Calculated properties

With LDA, we obtain for tetragonal CdCuPb2O4 in P4/mmm, No. 123 a formation energy from the elements of -0.84 eV per atom.
With PBEsol, we obtain for HfSi7C8 in Pm an incompressibility of 206 GPa.